Formula	Symmetry	Case	Theory	Remark	ΔE_sub [eV]
Heusler AlFe2V	-	Mn substitutional on Fe (Mn(Fe)), 1-in-16 replacement	r2SCAN	-	0.40
tetragonal Ga2Ta3	No. 127	Al substitutional on Ga (Al(Ga)), 1-in-12 replacement	PET-OMat-S (machine-learned potential)	-	0.12
monoclinic MoSi3C4	No. 8	P substitutional on Si (P(Si)) (site 5 of 6), 1-in-12 replacement	MACE-MPA-0 (machine-learned potential)	-	1.21
monoclinic SiGe5N8	No. 6	Sb substitutional on Ge (Sb(Ge)) (site 3 of 5), 1-in-10 replacement	PBEsol	-	3.75
CuAu-I InAlAs2	-	Ga substitutional on In (Ga(In)), 1-in-8 replacement	PBEsol	-	-0.22
orthorhombic Si4GeC3	No. 35	Bi substitutional on Ge (Bi(Ge)), ε_biaxial = -3%, strain plane (110) in the ordered-cell basis, doping level 1/4	PBEsol	doubtful: it includes the strain energy of another functional's geometry	3.58
monoclinic Ge3Si3N8	No. 5	Ga substitutional on Si (Ga(Si)) (site 2 of 2), 1-in-6 replacement	PBE	-	2.69
monoclinic Zr7HfN8	No. 12	Pb substitutional on Zr (Pb(Zr)) (site 2 of 4), 1-in-14 replacement	r2SCAN	-	6.90
trigonal MoNbSSe3	No. 156	P substitutional on S (P(S)), 1-in-4 replacement	MACE-MPA-0 (machine-learned potential)	doubtful: it includes the strain energy of another functional's geometry	2.00
rhombohedral ZnMgO2	No. 166	Cl substitutional on O (Cl(O)), 1-in-14 replacement	PBE+D3	doubtful: it includes the strain energy of another functional's geometry	4.89
C11b NbSi2	-	Re substitutional on Nb (Re(Nb)), 1-in-9 replacement	PET-OMat-S (machine-learned potential)	-	-0.24
orthorhombic Al4PAs3	No. 25	Te substitutional on As (Te(As)) (site 2 of 2), 1-in-12 replacement	r2SCAN	doubtful	1.50
trigonal ZnMgSe2	No. 156	Br substitutional on Se (Br(Se)) (next to 1 Mg and 3 Zn), -0.8% (0001) epitaxial strain, dopant fraction 1/18	PBE	doubtful: it includes the strain energy of another functional's geometry	1.58
tetragonal Al2Ga3InN6	No. 115	Hg substitutional on In (Hg(In)), 1-in-4 replacement	SevenNet-0+D3(BJ) (machine-learned potential)	-	2.64
CuPt-ordered Ga2AsSb	No. 160	Hg substitutional on Ga (Hg(Ga)) (next to 3 As and 1 Sb), 1-in-14 replacement	PBEsol	-	0.74
rhombohedral AlInPAs	No. 160	Si substitutional on In (Si(In)), 1-in-7 replacement	PBEsol+D3(BJ)	doubtful: it includes the strain energy of another functional's geometry	0.64
rhombohedral ZnCdLi2P2	No. 160	Pd substitutional on Zn (Pd(Zn)), biaxially strained by +2% in the (0001) plane ({111} in cubic notation), substituted fraction 1/4	AM05	doubtful	0.53
rhombohedral KRbH2	No. 166	Ba substitutional on K (Ba(K)), 1-in-7 replacement	revPBE+D3(BJ)	doubtful: it includes the strain energy of another functional's geometry	0.41
monoclinic SnGeSiN4	No. 6	Bi substitutional on Ge (Bi(Ge)) (site 2 of 2), 1-in-4 replacement	PBE	doubtful: it includes the strain energy of another functional's geometry	2.81
monoclinic Ge3Si7	No. 8	C substitutional on Ge (C(Ge)) (site 2 of 2), 1-in-9 replacement	PBEsol	doubtful: it includes the strain energy of another functional's geometry	1.17
rhombohedral Mg2PCl	No. 160	S substitutional on Cl (S(Cl)), ε_biaxial = +1.2%, strain plane (0001) in the ordered-cell basis, doping level 1/7	PBEsol	doubtful: it includes the strain energy of another functional's geometry	0.41
monoclinic Al2In2P3As	No. 6	Se substitutional on As (Se(As)), 1-in-4 replacement	PBE	doubtful: it includes the strain energy of another functional's geometry	0.04
rhombohedral IrRu	No. 166	Co substitutional on Ir (Co(Ir)), 1-in-16 replacement	PBE	-	0.41
rhombohedral GaInS2	No. 160	Cd substitutional on In (Cd(In)), 1-in-7 replacement	r2SCAN	doubtful: it includes the strain energy of another functional's geometry	1.23
monoclinic AlGa4P5	No. 8	As substitutional on P (As(P)) (site 4 of 5), 1-in-15 replacement	PET-OMat-S+D3(BJ) (machine-learned potential)	-	0.35
rhombohedral In2SeS	No. 160	I substitutional on S (I(S)), 1-in-7 replacement	revPBE+D3(BJ)	doubtful: it includes the strain energy of another functional's geometry	1.31
bcc Fe	-	substitutional Mo atom (Mo(Fe)), 1-in-32 replacement	r2SCAN	doubtful	0.61
rhombohedral CdLi2SiGe2	No. 160	Pb substitutional on Li (Pb(Li)) (site 2 of 2), 1-in-8 replacement	PET-MAD-S 1.6 (machine-learned potential)	-	2.21
monoclinic TaHfSe2Te2	No. 6	S substitutional on Se (S(Se)) (next to 2 Hf and 1 Ta), 1-in-8 replacement	MACE-MPA-0 (machine-learned potential)	doubtful: it includes the strain energy of another functional's geometry	-0.36
trigonal SnGe	No. 156	Sb substitutional on Ge (Sb(Ge)) (site 1 of 3), 1-in-12 replacement	LDA+SOC	doubtful: it includes the strain energy of another functional's geometry	0.35
MgCu2-type Ni2Sc	-	Ta substitutional on Sc (Ta(Sc)), 1-in-8 replacement	PBEsol	-	1.11
cubic GaFe	No. 221	Si substitutional on Ga (Si(Ga)), 1-in-16 replacement	r2SCAN	-	-0.32